compound, symmetry, case, theory, remark, result
(10-10) RhIn₂ surface, P-62m, t_film = 6.4 Å, HISS, doubtful: it includes the strain energy of another functional's geometry, surface energy γ 1.18 J m⁻²
MgLa₃Y₂, P4/mmm, -, r2SCAN, doubtful: it includes the strain energy of another functional's geometry, formation energy from the elements 0.02 eV atom⁻¹
HfS₂Cl₂, C2/m, -, v2-sregTM, doubtful, electron effective mass 1.32 m_e
Mg₄Au₂Zn, R-3m, "neutral missing gold atom, supercell size: 28 atoms", PBEsol, -, density of electronic states g(E) within roughly 0.4 eV on either side of the Fermi level 0.336 states/eV per atom
SrCaSn2Te4, P2/m, "Ge substituting for Sn (site 1 of 2), 1 in 8", r2SCAN, -, substitutional energy 0.84 eV
SrMg₅S₆, C2/m, -, HSE06, -, cell volume per atom 19.1 Å³ per atom
V4Pd, Fmmm, -, SevenNet-l3i5 (machine-learned potential), -, cell volume per atom 13.8 Å³ per atom
TiMnTe4, P-3m1, "neutral Mn vacancy, 24-atom cell, from the pure elements", SevenNet-l3i5 (machine-learned potential), doubtful: it includes the strain energy of another functional's geometry, defect formation enthalpy ΔH_f 1.38 eV
(10-10) VMoSi surface, P-62m, t_film = 5.7 Å, r2SCAN, -, mean nearest-neighbor separation 2.494 Å; vertical distance between the film's topmost and bottommost nuclei 4.128 Å; shortest interatomic distance 2.389 Å
Cd7HgS8, P3m1, "neutral Cd vacancy (site 4 of 7), 48-atom cell", HSE06, "doubtful: the moment doesn't fit the electron count, so bands are partly filled on this k-mesh", calculated widest gap in the density of states around E_F 1.440 eV; calculated E_gap (HOMO-LUMO) 0.000 eV; total spin magnetic moment of the cell 0.996 μ_B; largest local magnetic moment (spin contribution) 0.434 μ_B
(001) HfPd₄Au₄ surface, I4/mmm, t_film = 5.8 Å, BEEF-vdW, doubtful: it includes the strain energy of another functional's geometry, surface energy γ 1.46 J m⁻²
Ge₂Te₃, P-31m, -, r²SCAN+rVV10, -, cell volume per atom 29.5 Å³ per atom
(001) Hg₃ZrSe₂Br₆ surface, P2₁/c, t_film = 6.8 Å, HSE06, -, calculated direct band gap 2.548 eV
Na2PdH6, Fm-3m, "(111) surface, 12.5 Å film", r²SCAN+rVV10, -, EA 2.53 eV
Ca₂MgS₃, P-3m1, -, HISS, -, calculated energy band gap 4.08 eV
SOD-ZnO, -, "neutral oxygen interstitial, supercell size: 24 atoms", r2SCAN, -, displacement d_max of the most displaced host atom 0.720 Å
Yb₃AuIn₃Ge₂, P-62m, -, PBEsol, -, density of electronic states g(E) within roughly 0.2 eV on either side of the Fermi level 1.243 states/eV per atom
(110) FeIr₂Rh surface, Pmm2, t_film = 8.7 Å, rev-vdW-DF2, not the ground state, calculated energy band gap 0.00 eV
BaLaPd₂Ga₂, -, "slab model of the (11-20) surface, thickness ≈ 9 Å, Al substituted for the outermost Ga", WC, -, WF 2.53 eV
InGaN2, Cc, "neutral Ga vacancy (site 2 of 2), 32-atom cell, from the pure elements", r²SCAN+D3(BJ)-ATM, -, defect formation enthalpy ΔH_f 7.55 eV
Mg₂Sc₆N, Fm-3m, "neutral scandium interstitial, pure-element reservoirs, 36-atom supercell", LDA, doubtful: it includes the strain energy of another functional's geometry, defect formation enthalpy ΔH_f 2.65 eV
WRuCo₂, P4/mmm, "neutral missing cobalt atom, pure-element reservoirs, 32-atom supercell", SevenNet-0 (machine-learned potential), -, defect formation enthalpy ΔH_f 1.99 eV
BaCa₃Pd₈, P3m1, "neutral calcium antisite on the palladium site (site 1 of 4), pure-element reservoirs, 36-atom supercell", r2SCAN, -, defect formation enthalpy ΔH_f 0.66 eV
(100) In₂GaAs₂Sb surface, I-4m2, t_film = 10.7 Å, HSE06, -, EA 3.95 eV